- hexagonal zirconium ruthenium phosphide: r²SCAN shear elastic modulus 96 GPa, E 251 GPa
- La₁₆MgNi₇Ir₈O₄₈ [No. 2]: r2SCAN+U shear elastic modulus 56 GPa, E 151 GPa
- Fe₇Si₄O₁₆ [No. 1]: r2SCAN+U shear elastic modulus 54 GPa, E 142 GPa
- Ti₃RhN [No. 63]: r²SCAN shear elastic modulus 96 GPa, E 248 GPa
- C54 titanium digermanide [No. 70]: r2SCAN+rVV10 shear elastic modulus 95 GPa, E 228 GPa
- SnV₂O₇ [No. 205]: r²SCAN shear elastic modulus 32 GPa, E 83 GPa
- ZnB₂C₈N₈ (zinc tetracyanoborate) [No. 164]: r2SCAN+rVV10 shear elastic modulus 8 GPa, E 22 GPa
- Ti₂Be₂Ga [No. 127]: r²SCAN shear elastic modulus 110 GPa, E 258 GPa
- Ca₄Al₂N [No. 65]: r²SCAN shear elastic modulus 39 GPa, E 92 GPa
- Ge2AsTe3 [Immm]: r2SCAN+rVV10 shear elastic modulus 22 GPa, E 60 GPa
- double perovskite Cs2NaScCl6 [Fm-3m]: r2SCAN+rVV10 shear elastic modulus 16 GPa, E 39 GPa
- Ta₅Nb₅W₂ [No. 12]: r²SCAN shear elastic modulus 55 GPa, E 153 GPa
- MAX-phase Zr₂InN: r2SCAN+rVV10 shear elastic modulus 89 GPa, E 221 GPa
- RbSbTe₂ [No. 166]: r2SCAN+rVV10 shear elastic modulus 17 GPa, E 44 GPa
- KAg [No. 166]: r2SCAN+rVV10 shear elastic modulus 4 GPa, E 10 GPa
- C15 YRh₂: r²SCAN shear elastic modulus 67 GPa, E 176 GPa
- CaZn₂As₂ [No. 164]: r2SCAN+rVV10 shear elastic modulus 42 GPa, E 104 GPa
- Pt₇Sn [No. 225]: r²SCAN shear elastic modulus 49 GPa, E 137 GPa
- Mg₂IrAg [No. 123]: r2SCAN+rVV10 shear elastic modulus 48 GPa, E 125 GPa
- SrMgAu₅ [No. 119]: r²SCAN shear elastic modulus 23 GPa, E 64 GPa
- NaZr2(PO4)3 [R-3c]: r2SCAN+rVV10 shear elastic modulus 49 GPa, E 126 GPa
- LiAg₃Au₃ [No. 65]: r²SCAN shear elastic modulus 30 GPa, E 83 GPa
- Ni₄Nb₂O₉ [No. 60]: r2SCAN+U+rVV10 shear elastic modulus 77 GPa, E 204 GPa
- CuHg₈Zn₃Se₁₂ [No. 1]: r2SCAN+rVV10 shear elastic modulus 15 GPa, E 41 GPa
- CuTa₂S₄ [No. 156]: r²SCAN shear elastic modulus 32 GPa, E 81 GPa
- CeRhIn4Sb [P4/mmm]: r2SCAN+rVV10 shear elastic modulus 39 GPa, E 99 GPa
- Pb₂CdTeO₆ [No. 14]: r²SCAN shear elastic modulus 34 GPa, E 90 GPa
- Na₆MgO₄ [No. 186]: r²SCAN shear elastic modulus 32 GPa, E 80 GPa
- Sc₂SiO₅ (scandium oxyorthosilicate) [No. 15]: r²SCAN shear elastic modulus 77 GPa, E 200 GPa
- La₂C₂S [No. 15]: r²SCAN shear elastic modulus 42 GPa, E 107 GPa
- Zr5N4 [I4/m]: r²SCAN shear elastic modulus 113 GPa, E 290 GPa
- B2 HfRh: PBEsol shear elastic modulus 27 GPa, E 76 GPa